First-principles data

According to transition-state theory on ωB97M-V//r2SCAN+rVV10, H2 adsorbed on a full inhibitor layer of HCOOH (bound by HCOOH + NH2* → CHO2* + NH3; 4.3 per nm²) on amorphous Si3N4 with 4.3 NH2 and 4.3 NH per 100 Å² of surface (1.16 nm² supercell) (remark: r2SCAN+rVV10 missed its lab check on layers' densities and losses; one patch of a glass that a learned potential made; the slab has a lower form) has an Arrhenius activation energy of molecular desorption at 250 °C of 0.03 eV, a log10(k_des/s⁻¹) for molecular desorption at 150 °C of 12.7, a log10(k_des/s⁻¹) for molecular desorption at 250 °C of 12.8, a log10(k_des/s⁻¹) for molecular desorption at 350 °C of 12.8 and a log10(k_des/s⁻¹) for molecular desorption at 450 °C of 12.8. At the transition-state theory on rev-vdW-DF2//r2SCAN+rVV10 level, bis(ethylbenzene)molybdenum adsorbed on a full inhibitor layer of trimethoxy(propyl)silane (bound by Si(nPr)(OMe)3 → SiC5H13O2* + CH2O* + ½ H2; 2.0 per nm²), less one molecule per cell, on clean (110) facet of Mo (1.54 nm² supercell) (remark: not checked against measurements; with estimated vibrations) shows an Arrhenius activation energy of molecular desorption at 250 °C of 1.31 eV, a log10(k_des/s⁻¹) for molecular desorption at 150 °C of 3.4, a log10(k_des/s⁻¹) for molecular desorption at 250 °C of 6.4 and a log10(k_des/s⁻¹) for molecular desorption at 350 °C of 8.4. According to transition-state theory on r2SCAN+rVV10, MoCl5 adsorbed on a full inhibitor layer of butanethiol (bound by BuSH → C4H9S* + H*; 0.7 per nm²) on dehydrated surface of amorphous SiO2 bearing strained, exposed Si centers and 1.4 free OH groups per square nanometer (1.45 nm² supercell) (remark: not checked against measurements; one patch of a glass that a learned potential made; the slab has a lower form; with estimated vibrations) has an Arrhenius activation energy of molecular desorption at 400 °C of 0.87 eV, a log10(A_des / s⁻¹) for molecular desorption at 400 °C of 18.5, a log10(k_des/s⁻¹) for molecular desorption at 250 °C of 10.0, a log10(k_des/s⁻¹) for molecular desorption at 400 °C of 11.9 and a log10(k_des/s⁻¹) for molecular desorption at 550 °C of 13.1. According to transition-state theory on r2SCAN+rVV10, acetone adsorbed on bare TiN(100) (1.16 nm² cell) (remark: not checked against measurements) has an Arrhenius activation energy of molecular desorption at 250 °C of 1.27 eV, a log10(A_des / s⁻¹) for molecular desorption at 250 °C of 18.9, a log10(k_des/s⁻¹) for molecular desorption at 150 °C of 3.7, a log10(k_des/s⁻¹) for molecular desorption at 250 °C of 6.6, a log10(k_des/s⁻¹) for molecular desorption at 350 °C of 8.6 and a log10(k_des/s⁻¹) for molecular desorption at 450 °C of 10.0.